Sr2SeI2 [C2/m]
functional: rev-vdW-DF2
mean atomic volume: 38.4 Å³/atom

Ta₈Ag [I4/mmm, No. 139], (100)-oriented surface, 9.6 Å film
functional: HSE06
DOS near EF (about ±0.2 eV): 0.725 states/eV per atom

Ca₂Al₃ [Fdd2, No. 43], (100)-oriented surface, 7.6 Å film
functional: r2SCAN
vacuum work function: 3.04 eV

Mn8GaGe3 [Amm2]
functional: SevenNet-l3i5 (machine-learned potential)
remark: doubtful: it relaxed to a cell whose proportions differ from the given one's by over 8%
G_VRH: 58.59 GPa
polycrystalline Young's modulus (Hill): 156.5 GPa
highest zone-center phonon frequency of the computed cell: 394.1 1/cm
Mn₂Ge–Mn₂Ga mixing energy (I4/mmm endmembers as reference): -19.78 meV/atom
Poisson's ratio (Hill): 0.335
polycrystalline P-wave velocity: 5.529 km/s

RhPt₃ [I4/mmm, No. 139], Fe_Rh, 1 in 8
functional: mBEEF
DOS near EF (about ±0.4 eV): 1.360 states/eV per atom
near-EF spin polarization: 2.17 %
total magnetization of the cell: 11.71 Bohr magnetons
maximum local spin moment: 3.537 Bohr magnetons

Ga3AlN2P2 [R3m], C substituting for N (next to 4 Ga), 25% C
functional: r2SCAN
lattice parameter along the a axis: 3.490 Å
c-axis lattice parameter: 35.46 Å
doped-site bond distance d_avg, averaged over the 4 nearest neighbours: 2.046 Å
ΔV/V (per-atom volumes): 0.116 %

TiPd₂In [P6₃/mmc, No. 194], (112̄0)-oriented surface, 8.7 Å film
functional: r2SCAN
DOS near EF (about ±0.2 eV): 0.702 states/eV per atom

ScPbIO6 [P312], (11-20) surface, 10.7 Å film
functional: PBEsol
calculated direct gap Eg,dir: 1.934 eV

AgNCO [R3̄, No. 148], S_O, 1 in 6
functional: r2SCAN
energy of substitution: 0.72 eV

YCu4Zn2 [I4/mmm], (100) surface, 6.4 Å film
functional: vdW-DF-cx
vacuum work function: 3.98 eV

Fe₄Pt₅Ni₄ [P1̄, No. 2]
functional: HSE06
DOS near EF (about ±0.4 eV): 0.237 states/eV per atom
near-EF spin polarization: -3.01 %
maximum local spin moment: 3.561 Bohr magnetons

SnSi₂Ge₃ [C222₁, No. 20]
functional: PBEsol
θD from the mean sound velocity: 366.3 K

Ag₇In [Fm3̄m, No. 225]
functional: PBEsol
DOS near EF (about ±0.4 eV): 0.243 states/eV per atom

L12 NbRu₃, In_Nb, 1 in 8
functional: PBEsol
remark: doubtful
energy of substitution: 2.06 eV

Ag₂Cu₄BiAsSe₈ [Amm2, No. 38]
functional: rVV10
DOS near EF (about ±0.4 eV): 0.573 states/eV per atom
AgCu₂AsSe₄–AgCu₂BiSe₄ mixing energy (I4̄2m endmembers as reference): 7.879 meV/atom

CaMo₂O₄ [Imma, No. 74], vanadium at the Mo position, 1 in 8
functional: HISS
total magnetization of the cell: 1 Bohr magnetons
maximum local spin moment: 1.895 Bohr magnetons